Simulation summary

formula & symmetry & case & method & remark & result & experiment \\
\hline
CrCoSb$_4$ & P2/m & - & DFT-PBEsol & - & electronic DOS g(E$_F$) 0.421 states/eV per atom; spin polarisation of the electronic states near the Fermi level -49.61 %; maximum local spin moment 1.897 μ_B & - \\
In$_2$Te$_3$ & P3m1 & - & LDA (VWN) & - & near-Fermi-level density of states (DOS, window half-width ≈ 0.2 eV) 0.380 states/eV per atom & - \\
LuTaO4 & P-4m2 & - & MACE-MPA-0+D3(BJ) (machine-learned potential) & - & lowest zone-center optical phonon frequency (negative if imaginary) -91.75 cm⁻¹ & - \\
MgCl$_2$ & P4$_2$/mnm & +1% isotropic strain within the (001) plane & DFT-PBE & - & unit-cell edge length a 6.074 Å; c lattice constant 3.704 Å; ρ 2.314 g/cm³; mean NN distance 2.495 Å; minimum distance from Cl to its nearest neighbors 2.495 Å; maximum first-shell Cl–neighbour separation r$_{max}$ 2.624 Å & unstrained MgCl2 (chloromagnesite, R-3m): density 2.325 g/cm³ \\
Bi$_2$FeAlO$_6$ & R3 & -0.75% isotropic strain within the (0001) plane & MACE-MPA-0 (machine-learned potential) & - & strain energy 1.385 meV/atom; mean in-plane normal stress in the tension-positive convention -2.393 GPa & - \\
MgCd$_2$HgSe$_4$ & Pmm2 & +3% uniaxial deformation along [010], cell otherwise fixed & DFT-PBE & - & calculated min. direct gap 0.366 eV & - \\
CdMnCl4 & - & sheet, +3.6% biaxial strain in its plane & DFT-PBEsol & - & net magnetic moment μ 0.83 Bohr magnetons per atom & - \\
rhombohedral Sb & - & -1% strain applied along the [11$\bar{2}$0] axis & WC & - & calculated E$_{gap}$ 0.00 eV & unstrained Sb (amorphous): band gap 0.1 eV \\
MgSeO$_4$ & Cmcm & lattice parameters set to MgSO$_4$ values & HSE06@PBE & - & calculated min. direct gap 5.306 eV & - \\
MgGeN$_2$ & R$\bar{3}$m & - & DFT-PBEsol & - & bulk modulus K 199 GPa & - \\
GeSb$_2$Te$_4$ & - & two-dimensional crystal, ε = +4% along the shortest lattice translation, zero transverse strain & rSCAN & doubtful & electron affinity χ 4.64 eV & - \\
Ti$_2$VCN$_2$ & P$\bar{3}$m1 & +1.6% strain applied along the [0001] axis & DFT-PBE & doubtful & unit-cell edge length a 2.982 Å; c lattice constant 7.442 Å; ρ 5.408 g/cm³; mean NN distance 2.114 Å; minimum distance from Ti to its nearest neighbors 2.136 Å; maximum first-shell Ti–neighbour separation r$_{max}$ 2.140 Å & - \\
MnCoAsCl & P3m1 & 4 GPa & DFT-PBEsol & - & volume 14.0 A^3/atom & - \\
RuFe3C4 & R3 & -2.25% biaxial strain in the (11-20) plane & DFT-PBE & - & calculated min. direct gap 0.430 eV & - \\
AuIn$_3$ & P4/mmm & - & MACE-MPA-0 (machine-learned potential) & doubtful: it relaxed to a cell whose proportions differ from the given one's by over 8% & lowest zone-center optical phonon frequency (negative if imaginary) 18.79 cm⁻¹ & - \\
K$_2$PdCl$_4$ & P4/mmm & +0.75% isotropic strain within the (001) plane & SCAN & - & strain energy 0.164 meV/atom; mean in-plane normal stress in the tension-positive convention 0.244 GPa & - \\
Pb$_4$HgSeTe$_4$ & R3m & - & revTPSS & - & calculated E$_{gap}$ 0.51 eV & - \\
CoCl$_2$ & - & two-dimensional crystal & DFT (r2SCAN) & - & electron affinity χ 5.35 eV & - \\
ScAlN$_2$ & P4/mmm & - & DFT-PBE & - & bulk modulus K 213 GPa & - \\
Sr2HfSnO6 & Fm-3m & - & hybrid DFT (HSE06) & - & calculated E$_{gap}$ 5.43 eV & - \\
CdZnTe$_2$ & R3m & - & DFT-PBE & - & lowest zone-center optical phonon frequency (negative if imaginary) 34.68 cm⁻¹ & - \\
SnSi5 & P-3m1 & - & DFT-PBEsol & - & lowest zone-center optical phonon frequency (negative if imaginary) 41.24 cm⁻¹ & - \\
MoWN$_2$ & P3m1 & +0.5% isotropic strain within the (10$\bar{1}$0) plane & DFT-PBE & - & calculated E$_{gap}$ 0.00 eV & - \\
Cd$_3$ZnO$_4$ & C2/m & - & DFT-PBE & - & ρ 7.637 g/cm³; mean NN distance 2.270 Å; unit-cell edge length a 10.95 Å; length of lattice vector b 3.288 Å; c lattice constant 5.729 Å; conventional-cell β 100.1 ° & - \\